r2SCAN meta-GGA run on Y5Sn3Se (P63/mcm) finished: bulk modulus B0 = 70 GPa
r2SCAN meta-GGA run on Ba3GaAlSi2 (Imm2, #44) (remark: metallic, and in good metals electrons carry most of the heat) finished: B/G = 1.57, longitudinal wave speed cL = 4.02 km s⁻¹, transverse wave speed cT = 2.36 km s⁻¹, mean acoustic wave velocity = 2.61 km s⁻¹, Debye temp. = 247 K, minimum phonon thermal conductivity = 0.49 W/(m·K)
r²SCAN+U run on Ti2O2(PO4) (C2/m, #12) finished: atomic volume = 19.2 Å3/atom
r2SCAN meta-GGA run on Ca5PbS6 (C2/m, #12) finished: energy offset between the first and second valence bands = 0.39 eV
r2SCAN meta-GGA run on BaSr2Au4 (Immm) finished: calculated electronic band gap Eg with SOC included = 0.00 eV
r2SCAN meta-GGA run on Eu3Rh8B6 (Fmmm, #69) finished: elastic constant C44 = 88.8 GPa, elastic constant C55 = 93.1 GPa, elastic constant C66 = 89.7 GPa
r2SCAN meta-GGA run on La3Ni2Ge4 (C2/m, #12) finished: wavelength of the reflectance dip = 650 nm, R at the reflectance dip = 40 %
r²SCAN+rVV10 run on K2LiLuCl6 (Fm-3m, #225) finished: mean Bader effective charge QB of K = 0.90 e, mean Bader effective charge QB of Li = 0.91 e, mean Bader effective charge QB of Lu = 2.12 e, mean Bader effective charge QB of Cl = -0.80 e